| Formula | Symmetry | Functional | r2SCAN E<sub>g</sub> w/o SOC [eV] |
|---|---|---|---|
| KAgGeF<sub>6</sub> | No. 149 | r²SCAN | 3.41 |
| Ba<sub>2</sub>IF<sub>3</sub> | No. 164 | r²SCAN | 5.47 |
| BaSrBi2O6 | P21 | r²SCAN | 0.72 |
| LaBi<sub>3</sub>Ti<sub>3</sub>O<sub>12</sub> | No. 7 | r²SCAN | 2.79 |
| rubidium hexafluorotantalate (RbTaF<sub>6</sub>) | No. 148 | r²SCAN | 7.11 |
| Ca<sub>2</sub>Sn<sub>3</sub>O<sub>8</sub> | No. 12 | r²SCAN | 3.28 |
| AsNaO8P2 | C2/m, #12 | r²SCAN | 3.34 |
| NaP<sub>5</sub> | No. 62 | r²SCAN | 1.59 |
| C<sub>14</sub>H<sub>8</sub>F<sub>16</sub>I<sub>2</sub>N<sub>2</sub> | No. 2 | r²SCAN | 4.57 |
| SrF4 | C2/m | r²SCAN | 2.47 |
| KMgGaF<sub>6</sub> | No. 74 | r²SCAN | 6.54 |
| PbLuCuSe<sub>3</sub> | No. 63 | r²SCAN | 1.30 |